AgRu₃ (space group I4/mmm) by PBE => formation enthalpy 0.5 eV/atom
NiAgCu2 (space group I4/mmm) by PBEsol => formation enthalpy 0.1 eV/atom
LaIn2 (space group P63/mmc) by PBEsol => formation enthalpy -0.5 eV/atom
NiAs-type TiAs by LDA => formation enthalpy -1.0 eV/atom
NiAg₂Al (space group F4̄3m) by PET-OMat-S (machine-learned potential) => formation enthalpy -0.1 eV/atom
Na3LiCl4 (space group Pm-3m) by PET-OMAD-S (machine-learned potential) => formation enthalpy -1.8 eV/atom
antiperovskite Ti₃AlC by r2SCAN => formation enthalpy -0.7 eV/atom
Al4PSb3 (space group R3m) by PET-OMat-S (machine-learned potential) => formation enthalpy -0.2 eV/atom